First-principles data

| Formula | Symmetry | System | Method | Remark | Result |
|---|---|---|---|---|---|
| TiGe | Cmcm | - | DFT (r2SCAN) | - | lowest optical phonon frequency at Γ (imaginary shown as negative) 112.6 1/cm |
| YAl2GaN4 | Pmm2 | - | DFT (PBEsol) | - | lowest optical phonon frequency at Γ (imaginary shown as negative) 127.2 1/cm; average high-frequency dielectric constant 5.973; polarization-averaged long-wavelength refractive index 2.444 |
| RbCrSe2 | R3m | - | PET-OMat-S (machine-learned potential) | - | lowest optical phonon frequency at Γ (imaginary shown as negative) 45.95 1/cm |
| CsRb3Tl2Ag2Te4 | Pm | - | PBE0-1/3 | - | lowest optical phonon frequency at Γ (imaginary shown as negative) 20.61 1/cm |
| Zr2Ir2BiSb | P-4m2 | - | PET-OMAD-S (machine-learned potential) | - | lowest optical phonon frequency at Γ (imaginary shown as negative) 85.41 1/cm |
| YNi2Si2 | I4/mmm | -2% (110) biaxial strain | hybrid DFT (HSE06) | - | lowest optical phonon frequency at Γ (imaginary shown as negative) 109.6 1/cm |
| Li2Mg2SbAs | P4mm | - | DFT (PBEsol) | doubtful: two programs disagree under PBEsol | lowest optical phonon frequency at Γ (imaginary shown as negative) -76.71 1/cm |
| Cu2Ga2STe3 | C2 | - | DFT (r2SCAN) | - | lowest optical phonon frequency at Γ (imaginary shown as negative) 63.31 1/cm |
| Pb2HgSnSe4 | R-3m | - | PET-OMat-S (machine-learned potential) | - | lowest optical phonon frequency at Γ (imaginary shown as negative) 19.63 1/cm |
| delafossite AgAlO2 | R-3m | +4.5% shear deformation between [0001] and [11-20] | DFT (PBEsol) | - | lowest optical phonon frequency at Γ (imaginary shown as negative) 98.56 1/cm; average high-frequency dielectric constant 6.005; polarization-averaged long-wavelength refractive index 2.451 |
| Ti3MoSi2 | Fmm2 | -1% uniaxial strain along [010] | MACE-MPA-0 (machine-learned potential) | - | lowest optical phonon frequency at Γ (imaginary shown as negative) 105.5 1/cm |
| CsCl-type RhAl | - | +2% uniaxial deformation along [110] | PET-OMat-S (machine-learned potential) | - | lowest optical phonon frequency at Γ (imaginary shown as negative) 249.1 1/cm |
| CaTe | P6_3/mmc | - | DFT (PBEsol) | - | lowest optical phonon frequency at Γ (imaginary shown as negative) 84.60 1/cm |
| BaTiN2 | I-42d | - | DFT (PBEsol) | - | lowest optical phonon frequency at Γ (imaginary shown as negative) 83.77 1/cm; average high-frequency dielectric constant 7.812; polarization-averaged long-wavelength refractive index 2.795 |
| AlPO4 | P21 | -2.4% biaxial strain in the (001) plane | DFT (r2SCAN) | - | lowest optical phonon frequency at Γ (imaginary shown as negative) 49.28 1/cm |
| Ge5SiN8 | R-3m | - | PET-MAD-S 1.6 (machine-learned potential) | - | lowest optical phonon frequency at Γ (imaginary shown as negative) 156.0 1/cm; mean κ_lat (T = 300 K) 45.38 W/(m·K); 300 K lattice thermal conductivity (LTC) transverse to the c axis 43.03 W/(m·K); κL along the c axis at 300 K 50.07 W/(m·K); average κL at 300 K (isotopically pure) 49.05 W/(m·K) |